Calculated properties

tetragonal TiNi$_{5}$Cu$_{2}$ (I4/mmm)
functional: HSE06 hybrid DFT
volume: 11 A^3/atom

monoclinic Sn$_{3}$Ge$_{5}$Se$_{8}$ (Cm), 25% unlike-species pairs, Cm ordering
functional: r2SCAN+rVV10
energy relative to the Cm ordering with 75% unlike pairs: 4.297 meV atom⁻¹